Simulation summary

Calculations on ZrO2 [Pca21] (-1.2% uniaxial strain along [100]) with PBEsol yield an elastic strain energy of 1.539 meV atom⁻¹ and an applied uniaxial stress (σ > 0 for tension) of -3.682 GPa.
With PET-OMat-S (machine-learned potential), we obtain for ordered InAs₀.₅Sb₀.₅ [No. 156] (uniaxially strained by +3% along [0001], zero transverse strain) an elastic strain energy of 7.938 meV atom⁻¹ and an applied uniaxial stress (σ > 0 for tension) of 2.419 GPa.
With r²SCAN, we obtain for SiO₂ [No. 180] (-0.5% uniaxial deformation along [0001]) an elastic strain energy of 0.142 meV atom⁻¹ and an applied uniaxial stress (σ > 0 for tension) of -0.523 GPa.
Calculations on LaAlO3 [Imma] (-3% biaxial strain in the (001) plane, other dimensions held) with PBEsol yield an elastic strain energy of 32.56 meV atom⁻¹ and an average in-plane normal stress (+ tensile, − compressive) of -17.20 GPa.